First-principles data

When B20 NiSi is calculated with WC, the electronic density of states near the Fermi level (within about 0.2 eV) is 0.347 states/eV per atom.